PBEsol+D3(BJ) predicts that SrCaZn2Cl8 in I-4 has an average volume per atom of 22.9 Å^3/atom.